Mn in the Σ11 (113) symmetric grain boundary with a [11̄0] tilt axis in bcc Mo, substituting for Mo, 1.01 solute atoms per nm²
functional: r²SCAN
remark: the functionals differ on the solute's moment
Mn dopant magnetic moment: 2.44 μB